Calculated properties

isolated neutral P–Ba diatomic system, lowest electronic state found, relative to the separate atoms / scalar-relativistic LDA (remark: not checked against measurements) / interatomic potential energy U(r) at r = 0.6 Å 871.7 eV / interatomic potential energy U(r) at r = 0.7 Å 525.6 eV / interatomic potential energy U(r) at r = 0.8 Å 334.7 eV / interatomic potential energy U(r) at r = 0.9 Å 226.5 eV / interatomic potential energy U(r) at r = 1 Å 157.3 eV / interatomic potential energy U(r) at r = 1.1 Å 108.0 eV
amorphous InGaZnO4 quenched at 270 K/ps, O atom (bonded to 2 In and 1 Zn; 3.75 Å from the defect) at interstitial H (charge +1; as a hydroxyl; nearest metals Ga at 2.3 Å, Zn at 2.5 Å, Zn at 2.6 Å, Ga at 2.6 Å and Zn at 2.8 Å) / DFT (r2SCAN) (remark: such values missed their lab check; a learned potential made the glass; includes a lasting rearrangement of the glass) / C_Q(¹⁷O) 5.85 MHz / electric field gradient asymmetry parameter 0.38
aqueous reaction in which the HO2⁻ anion oxidizes the silicon–germanium bond of the SiGe model cluster SiH(GeH3)(OH)-GeH3, 3 further explicit waters, etchant at 1 mol/L, multistep oxidation / ωB97M-V/C-PCM//B3LYP-D4 (remark: this method missed its lab check; ωB97M-V's barriers for Ge and SiGe are far above those from measured etch rates) / activation free energy at 25 °C (largest rise from the reactants or any earlier minimum) 35.8 kJ mol⁻¹ / log10 of the reaction rate per bond in 1/s from the Eyring equation at 25 °C with 1 M etchant 6.5
a-InGaZnO (In:Ga:Zn = 4:2:3), H atom (of a hydroxyl; nearest O at 0.983 and 1.88 Å; its O has In at 2.14 Å (which has 6 O), In at 2.20 Å (6 O)) at interstitial H (charge -1; as a hydroxyl; nearest metals Zn at 2.5 Å, In at 2.5 Å, In at 2.5 Å, In at 2.7 Å and Zn at 2.9 Å) / LAK on r²SCAN geometries (remark: such values missed their lab check, which had only other elements; a learned potential made the glass; it may ionize in a larger cell; metals trap two of the electrons, and in HSE06 such forms are almost never as stable as charge +1) / ²H quadrupole coupling constant C_Q 0.235 MHz / electric field gradient asymmetry parameter 0.07
YAl3N4 (space group Cm), Ta replacing Al, an ordered alloy, on the 2a site with 4 N neighbours at a mean 1.95 Å, in the growth that favours it most, with chemical potentials relative to the elements of -0.38 eV for Ta and -0.94 eV for Al / r²SCAN with HSE06 band edges (remark: the host itself is unstable; the chemical potentials are unsure; not checked against measurements) / ΔEf(q = +2) with the Fermi energy at the VBM -4.44 eV / ΔEf(q = +1) with the Fermi energy at the VBM -1.51 eV / ΔEf(q = 0) with the Fermi energy at the VBM 1.89 eV / ΔEf(q = -1) with the Fermi energy at the VBM 5.61 eV / ΔEf(q = -2) with the Fermi energy at the VBM 9.69 eV / energy of defect formation with the Fermi level at the gap centre -0.73 eV
a-InGaZnO (In:Ga:Zn = 1:1:4), H atom (neighbours Zn at 1.80 Å (which has 3 O), Zn at 1.87 Å (4 O); nearest O at 2.13 and 2.31 Å) with the most spin in its sphere at an O vacancy holding two H (charge +1; as two H on metals; the missing O was bonded to 2 In and 2 Zn; nearest metals Zn at 2.0 Å, In at 2.0 Å, Zn at 2.2 Å, In at 2.9 Å and Ga at 3.0 Å) / LAK on r²SCAN geometries (remark: a learned potential made the glass; the structure isn't a minimum in HSE06; this form is never the stable one in HSE06) / site-projected s spin magnetisation (PAW sphere) 0.187 electrons
interstitial H near the interface of amorphous Al2O3 on amorphous InGaZn4O7, 2.2 Å into the amorphous InGaZn4O7 from interface 1, bonded to 1 O at charge +1, bonded to 2 Ga at charge -1 / hybrid DFT (HSE06) (remark: one site in one model) / M_tot (spin) for charge state -1 0.00 μ_B / distance from the H atom to its nearest bonded neighbor, Ga, in the -1 charge state 1.67 Å / q_IAO(H), charge state -1 -0.23 e
monoclinic zirconia (space group P2_1/c), interstitial Zr, charge +3, spin 1/2, about C1 symmetry, nucleus: Zr with 7 O at 2.01 to 2.36 Å and 1 Zr at 2.57 Å, 2.57 Å from the atom with the most spin / r²SCAN on HSE06 geometries (remark: not checked against measurements) / quadrupole interaction constant eQV_zz/h for zirconium-91 36.0 MHz